First-principles data

Q: What does DFT-LDA give for O7 W1 Zn4 (F-43m)?
A: The average nearest-neighbor distance is 1.907 Å.

Task: estimate the DFT (PBEsol) result for 4H-carborundum (+1% (10-10) biaxial strain, out-of-plane dimension fixed).
Answer: average nearest-neighbor distance 1.893 Å, min. Si–1NN distance 1.892 Å and longest center-to-vertex distance in the Si coordination polyhedron 1.912 Å

Task: estimate the r2SCAN meta-GGA result for a free-standing 2D crystal of Hf1 Sn2 Te8 Zr1 (-0.75% in-plane biaxial strain).
Answer: average nearest-neighbor distance 2.897 Å, thickness between the outermost atoms 3.643 Å, min. Hf–1NN distance 2.850 Å and longest center-to-vertex distance in the Hf coordination polyhedron 2.937 Å

Q: What does DFT (PBEsol) give for a free-standing 2D crystal of Pt2 S1 Se3 (+1% in-plane biaxial strain)?
A: The average nearest-neighbor distance is 2.449 Å, the thickness between the outermost atoms is 2.628 Å, the min. S–1NN distance is 2.395 Å and the longest center-to-vertex distance in the S coordination polyhedron is 2.411 Å.

Q: What does DFT (PBEsol) give for C1 Hf2 N1 (R-3m) (+1% (0001) biaxial strain, out-of-plane dimension fixed)?
A: The average nearest-neighbor distance is 2.286 Å, the min. C–1NN distance is 2.282 Å and the longest center-to-vertex distance in the C coordination polyhedron is 2.282 Å.

Task: estimate the DFT-LDA result for titanium orthosilicate (Cmmm) (+3% (001) biaxial strain, out-of-plane dimension fixed).
Answer: average nearest-neighbor distance 1.845 Å, min. Si–1NN distance 1.808 Å and longest center-to-vertex distance in the Si coordination polyhedron 1.866 Å

Q: What does DFT-LDA give for S2 Sn1 Sr1 (P2_1/c) (lattice fixed to that of BaSnS2)?
A: The average nearest-neighbor distance is 2.706 Å and the average nearest-neighbor distance at the 6-coordinate Sr site is 3.061 Å.

Task: estimate the DFT (PBEsol) result for Cr1 Mo1 N2 (P6_3/mmc) (+3.6% (0001) biaxial strain, out-of-plane dimension fixed).
Answer: average nearest-neighbor distance 2.097 Å, min. N–1NN distance 2.065 Å and longest center-to-vertex distance in the N coordination polyhedron 2.193 Å